Simulation summary

r2SCAN+rVV10 gives a Ni3S2(10-11) [R32]/Ta3N5(001) [Cmcm] stack (remark: this method failed a lab check: work of separation) an ideal work of separation of 1.21 J/m2.
r2SCAN+rVV10 gives an Ir4Si5(001) [P21/m]/WC(10-10) [P-6m2] stack, coincidence cell 2 an ideal work of separation of 3.64 J/m2, a shortest interfacial contact distance of 1.84 Å and a contact potential of -0.427 eV.
r2SCAN+rVV10 predicts that a PbS(100) [Fm-3m]/TlBiS2(10-14) [R-3m] stack has an ideal work of separation of 0.717 J/m2, a shortest interfacial contact distance of 2.89 Å and a potential step due to the interface dipole of -0.00483 eV.
r2SCAN+rVV10 with HSE06 band edges gives Al(111) [Fm-3m] deposited on SrCaSi(001) [Pnma] (remark: this method failed a lab check: a barrier's change between two metals on one substrate) an n-type Schottky barrier height of 0.594 eV and a p-type Schottky barrier height of 0.248 eV.
r2SCAN+rVV10 with HSE06 band edges predicts that Ag(110) [Fm-3m] deposited on Ba2ZnAs2(010) [Ibam] (remark: this method failed a lab check: a barrier's change between two metals on one substrate) has an n-type Schottky barrier height of 0.426 eV and a p-type Schottky barrier height of 0.690 eV.
r2SCAN+rVV10 gives Pt(111) bonded to SrO(001) (rock salt type) an interfacial separation of 2.57 Å.
DFT-r2SCAN predicts that a (10-1)-oriented Ga7Y2 surface (C2/m) has a workfunction of 4.4 eV.
r2SCAN+rVV10 gives a ZnSiN2(100) [Pna21]/Cu3AsS4(110) [Pmn21] stack an ideal work of separation of 1.36 J/m2, a shortest interfacial contact distance of 1.73 Å and a potential step due to the interface dipole of 0.539 eV.
r2SCAN+rVV10 gives a RuB2(001) [Pmmn]/K2MgH4(001) [I4/mmm] stack, coincidence cell 2 a shortest interfacial contact distance of 1.91 Å and a potential step due to the interface dipole of 2.94 eV.
r2SCAN+rVV10 predicts that a MoO2(010) [P21/c]/MnPt(101) [P4/mmm] stack has an ideal work of separation of 1.46 J/m2, a shortest interfacial contact distance of 1.95 Å and a contact potential of 1.21 eV.
r2SCAN+rVV10 predicts that an Ag(100) [Fm-3m]/TiO(20-1) [C2/m] stack has an ideal work of separation of 1.93 J/m2, a shortest interfacial contact distance of 2.49 Å and a contact potential of 1.49 eV.
r2SCAN+rVV10 gives Fm-3m Al(110) on R-3m PtTe(0001), fit 2 an ideal work of separation of 0.849 J/m2, a shortest interfacial contact distance of 2.68 Å and a contact potential of -0.678 eV.
HSE06 with r2SCAN's spin-orbit shift gives a bilayer with W0.75Mo0.25S2 on top of WTeS a calculated E_g(bottom layer) of 1.65 eV and a calculated E_g(top layer) of 2.05 eV.
DFT-r2SCAN gives a-SiO2/(Ca,Mo)O_x/a-HfO2 (Ca:Mo = 50:50 in the interlayer) (remark: a learned potential made the glass) a V_t shift of -0.517 V, a Δt (thickness added to the stack) of 3.27 Å and an E_form per cation w.r.t. crystalline oxide of -0.599 eV.
r2SCAN+rVV10 gives double-layer V2Te2O7F2 a W_sep of 0.789 J/m2, a tangential stiffness of 78.8 GPa/nm and an interlayer gap between outermost atomic planes of 0.312 Å.
r2SCAN+rVV10 predicts that a HfMo2(110) [Fd-3m]/BiVO4(010) [Pbcn] stack (remark: this method failed a lab check: work of separation) has an ideal work of separation of 2.90 J/m2.